Simulation summary

| Crystal | Space group | System | Functional | Remark | Result |
|---|---|---|---|---|---|
| a bilayer of α-In2Se3-type Ga2S3 (fourfold side down) on α-In2Se3-type Ga2S3 (fourfold side up) in AcBbA BcCaB stacking | - | sites lettered from the bottom, anions in capitals | rev-vdW-DF2 with spin-orbit coupling | not checked against measurements | average electrostatic potential at the top-layer atoms relative to the bottom-layer atoms -13.0 mV |
| a-C:H with 36 at.% H (modeled as C96H54) | - | one H2O molecule, at one cell's bottleneck, in a ring of 28 C atoms, centred 1.41 Å from the nearest atom of the undisturbed glass, closest contact H to C 1.91 Å, at the transition state | r2SCAN+rVV10 | the glass is a bond-switching model; for the intact gas, which may also react with the glass | q_Bader(molecule) -0.05 e; r_max (longest bond in the molecule) 0.974 angstrom; largest single-atom displacement of the glass network 0.83 angstrom; ΔE_strain of the amorphous host 0.57 eV |
| gas-phase DI channel e⁻ + NClBr → 2e⁻ + NCl⁺ + Br | - | - | CCSD(T)//ωB97X-D3(BJ) | not checked against measurements | 0 K thermochemical limit for the reaction 12.17 eV |
| LuIrGe | Pnma, orthorhombic | r²SCAN geometry, b < a < c setting | HSE06 | - | ballistic conductance per unit area across the (001) plane 0.147 ×10¹⁵ S/m²; ballistic conductance per unit area across the (100) plane 0.123 ×10¹⁵ S/m²; ballistic conductance per unit area across the (010) plane 0.158 ×10¹⁵ S/m²; ballistic conductance per unit area across the (110) plane 0.148 ×10¹⁵ S/m²; ballistic conductance per unit area across the (101) plane 0.143 ×10¹⁵ S/m²; ballistic conductance per unit area across the (011) plane 0.166 ×10¹⁵ S/m² |
| bridged organosilica glass (SiCOH) with 25% CH2 and 75% O bridges (simulated as Si32C16O48H32) | - | reaction Si-C + H2O → Si-OH + H-C of one molecule with one Si-C bond, attack on Si bonded to 2 O and 2 C, cleaving one 1.87 Å bond to C that carries 2 H and 2 Si, at 107°, 111° and 116° to that bond, site chosen for low product energy | transition-state theory on r2SCAN+rVV10 | not checked against measurements; the glass is a bond-switching model; may be several orders of magnitude too high; no tunnelling or back reaction | log₁₀ k (k in s⁻¹, from the reactant complex, 25 °C) -24.0; lg r at 25 °C (reaction frequency r per bond in s⁻¹, gas uptake equilibrated at 1 bar) -24.0 |
| AlMe3 adsorbed on β-Si3N4(0001) with 6.0 F and 6.0 NH per nm² | - | coverage 0.67 per nm², intact | r2SCAN+rVV10 | at best metastable, as a reacted form is lower in r2SCAN+rVV10 | shortest Al(adsorbate)-F(surface) bond length 2.06 angstrom; largest Δd(Al-C) on adsorption 0.011 angstrom |
| NiAl (CsCl prototype) with Al replaced by Si at the Σ5 [001](310) STGB | - | 3.86 solute atoms/nm² | PBEsol + Landauer transport | the same calculation in r2SCAN missed its lab check on pure metals' clean boundaries; may not be converged | solute-induced increase in specific grain boundary resistance 0.203 fΩ m²; areal resistance 0.759 fΩ m²; mean electron reflectivity 43.3 %; Landauer conductance per unit area 0.5704 ×10¹⁵ S/m² |
| rutile TiO2 supercell (8 formula units) containing 2 oxygen vacancies and 2 Ba substituting for Ti | - | minimum-energy configuration among those examined, no residual stress, sp. gr. C2, rutile parent-cell axes (a ≤ b) | PBEsol on r2SCAN+rVV10 geometries | not checked against measurements; the rutile cell is probably only metastable; the rutile cell is partly reconstructed; functionals give different space groups; the structure is a saddle, not a minimum | mean Ti Born charge Z* parallel to a 4.70 e; average Born effective charge of Ti along the b axis 4.57 e; mean titanium Born dynamical charge along c 5.34 e; mean Ba Born charge Z* parallel to a 2.89 e; average Born effective charge of Ba along the b axis 3.00 e; mean barium Born dynamical charge along c 2.56 e |
| initially clean Al(100) after adsorption of 6.3 F atoms per nm² | - | removal of one surface atom as AlF(g), 1.27 nm² surface cell | r2SCAN+rVV10 | not checked against measurements; a rebuilt layer, which a real surface needn't reach; an upper bound | energy cost of removal at the easiest site found, with any ligands abstracted from the surface 3.14 eV |
| 4H-silicon carbide | P6_3mc, hexagonal | vanadium substituting for C, 4H structure, vanadium shifted off the quasicubic carbon site to an interstitial-like position next to the vacancy, 1×10²⁰ defects per cm³ in the +3 charge state, ignoring scattering by free carriers | PBEsol (partly with r2SCAN force constants) + T-matrix and Boltzmann transport | the same calculation in r2SCAN missed its lab check on dopants that give free carriers; the defect's scattering is probably a little low; from a small supercell, whose images affect the defect strongly | mean phonon-defect scattering rate τ⁻¹ at 2 THz from the force-constant perturbation V_K alone 0.87 ns⁻¹; mean phonon-defect scattering rate τ⁻¹ at 3 THz from the force-constant perturbation V_K alone 7.8 ns⁻¹; mean phonon-defect scattering rate τ⁻¹ at 4 THz from the force-constant perturbation V_K alone 95 ns⁻¹; mean phonon-defect scattering rate τ⁻¹ at 6 THz from the force-constant perturbation V_K alone 150 ns⁻¹; mean phonon-defect scattering rate τ⁻¹ at 8 THz from the force-constant perturbation V_K alone 190 ns⁻¹; mean phonon-defect scattering rate τ⁻¹ at 12 THz from the force-constant perturbation V_K alone 230 ns⁻¹ |
| amorphous InGaZnO_x (In/Ga/Zn molar ratio 4/2/3) | - | O atom (bonded to 2 In and 1 Zn; 3.19 Å from the defect) at an O vacancy holding one H (charge -1; as H on metal; the missing O was bonded to 1 In, 1 Ga and 2 Zn; nearest metals Ga at 1.7 Å, Zn at 2.1 Å, In at 2.5 Å, Zn at 2.9 Å and Zn at 3.5 Å) | r2SCAN | such values missed their lab check; a learned potential made the glass; it may ionize in a larger cell; metals trap two of the electrons, and in HSE06 such forms are almost never as stable as charge +1 | ¹⁷O NMR quadrupolar coupling parameter C_Q 4.42 MHz; electric-field-gradient (EFG) asymmetry η 0.76 |
| wurtzite GaN with a Sc cation site fraction of 16.7% and every dopant column along c fully occupied | - | no applied stress, Ga40Sc8N48 supercell, polarization reversed uniformly by way of the layered hexagonal phase | r2SCAN+rVV10 | this method missed its lab check; real films switch at far lower fields | intrinsic E_c from the steepest slope of the path (forward) 33.8 MV/cm; E_c,int from the path's maximum slope, backward direction 33.9 MV/cm |